At the DFT (r2SCAN) level, an O atom (bonded to 1 In and 2 Ga; 3.24 Å from the defect) at an O vacancy (charge +2; the missing O was bonded to 2 In and 2 Zn; nearest metals In at 2.0 Å, In at 2.2 Å, Zn at 2.7 Å, Zn at 3.2 Å and Zn at 3.7 Å) in amorphous 1:3:2 indium-gallium-zinc oxide (remark: such values missed their lab check; a learned potential made the glass) shows a ¹⁷O quadrupole coupling constant (C_Q) of 4.67 MHz and an asymmetry η_Q of the quadrupole coupling tensor of 0.80.

According to LAK on r2SCAN geometries, an O atom (bonded to 4 In; 2.90 Å from the defect) at interstitial H (charge -1; as a hydroxyl; nearest metals In at 2.5 Å, In at 2.8 Å, In at 2.8 Å, Ga at 2.8 Å and Zn at 2.9 Å) in amorphous 10:1:1 indium-gallium-zinc oxide (remark: such values missed their lab check; a learned potential made the glass; it may ionize in a larger cell; metals trap two of the electrons, and in HSE06 such forms are almost never as stable as charge +1; includes a lasting rearrangement of the glass) has a ¹⁷O quadrupole coupling constant (C_Q) of -2.48 MHz.

According to r2SCAN with semicore states, an O atom (bonded to 3 In and 1 Zn at 1.96 to 2.35 Å) in amorphous InGaZnO4 of low density (5.24 g/cm³) (defect-free, quenched sample 3) (remark: such values missed their lab check; a learned potential made the glass) has a ¹⁷O quadrupole coupling constant (C_Q) of 2.85 MHz.

According to HSE06 on r2SCAN geometries, an O atom (bonded to 1 In, 1 Ga and 1 Zn; 2.75 Å from the defect) at an O vacancy holding one H (charge +1; as H on metal; the missing O was bonded to 2 In and 1 Ga; nearest metals In at 2.0 Å, In at 2.1 Å, Ga at 3.0 Å, In at 3.3 Å and Zn at 3.3 Å) in amorphous 1:2:1 indium-gallium-zinc oxide (remark: such values missed their lab check; a learned potential made the glass) has a ¹⁷O quadrupole coupling constant (C_Q) of 5.51 MHz.

According to HSE06 on r2SCAN geometries, an O atom (bonded to 2 In and 2 Zn; 2.87 Å from the defect) at an O vacancy (charge 0; the missing O was bonded to 2 In and 1 Zn; nearest metals Zn at 1.6 Å, In at 1.9 Å, In at 2.3 Å, Zn at 2.7 Å and Zn at 3.1 Å) in amorphous ternary oxide containing indium and zinc in a mole ratio of 1 to 3 (remark: such values missed their lab check; a learned potential made the glass; it may ionize in a larger cell) has a ¹⁷O quadrupole coupling constant (C_Q) of -2.51 MHz.

At the DFT (r2SCAN) level, an O atom (bonded to 2 In, 1 Ga and 1 Zn at 1.90 to 2.41 Å) in amorphous In-Ga-Zn oxide (In:Ga:Zn = 3:1:2) (defect-free, quenched sample 1) (remark: such values missed their lab check; a learned potential made the glass) shows a ¹⁷O quadrupole coupling constant (C_Q) of 3.54 MHz and an asymmetry η_Q of the quadrupole coupling tensor of 0.57.

At the DFT (r2SCAN) level, an O atom (bonded to 1 Ga and 2 Zn; 3.04 Å from the defect) at interstitial H (charge +1; as a hydroxyl; nearest metals Zn at 2.5 Å, Zn at 2.5 Å, In at 2.7 Å, Ga at 2.9 Å and Zn at 3.0 Å) in amorphous 1:3:6 indium-gallium-zinc oxide (remark: such values missed their lab check; a learned potential made the glass; the structure isn't a minimum in HSE06) shows a ¹⁷O quadrupole coupling constant (C_Q) of 4.14 MHz and an asymmetry η_Q of the quadrupole coupling tensor of 0.02.

At the DFT (r2SCAN) level, an O atom (bonded to 3 In and 1 Zn at 1.95 to 2.24 Å) in amorphous 2:1:1 indium-gallium-zinc oxide (quenched, defect-free, sample ID 6) (remark: such values missed their lab check; a learned potential made the glass) shows a ¹⁷O quadrupole coupling constant (C_Q) of -1.85 MHz and an asymmetry η_Q of the quadrupole coupling tensor of 0.47.

At the DFT (r2SCAN) level, an O atom (bonded to 1 In, 2 Ga and 1 Zn at 1.87 to 2.43 Å) in amorphous In-Ga-Zn oxide (In:Ga:Zn = 2:2:1) (defect-free, quenched sample 6) (remark: such values missed their lab check; a learned potential made the glass; the sign means little, as η is near 1) shows a ¹⁷O quadrupole coupling constant (C_Q) of -3.39 MHz and an asymmetry η_Q of the quadrupole coupling tensor of 0.95.

According to LAK on r2SCAN geometries, an O atom (bonded to 1 In, 1 Ga and 2 Zn; 3.14 Å from the defect) at interstitial H (charge -1; as H on metal; nearest metals Zn at 1.6 Å, Ga at 2.6 Å, Ga at 2.7 Å, Ga at 3.1 Å and Ga at 3.1 Å) in amorphous 2:3:1 indium-gallium-zinc oxide (remark: such values missed their lab check; a learned potential made the glass; usually not the lowest form at this charge) has a ¹⁷O quadrupole coupling constant (C_Q) of 2.61 MHz.

According to LAK on r2SCAN geometries, an O atom (bonded to 2 In and 1 Ga; 2.73 Å from the defect) at interstitial H (charge -1; as H on metal; nearest metals Zn at 1.7 Å, In at 1.8 Å, Zn at 2.6 Å, Zn at 3.1 Å and Ga at 3.2 Å) in amorphous In-Ga-Zn oxide (In:Ga:Zn = 5:1:3) (remark: such values missed their lab check; a learned potential made the glass; usually not the lowest form at this charge) has a ¹⁷O quadrupole coupling constant (C_Q) of 4.19 MHz.

According to r2SCAN with semicore states, an O atom (bonded to 3 In at 2.04 to 2.08 Å) in amorphous 4:1:1 indium-gallium-zinc oxide (quenched, defect-free, sample ID 1) (remark: such values missed their lab check; a learned potential made the glass) has a ¹⁷O quadrupole coupling constant (C_Q) of 4.93 MHz.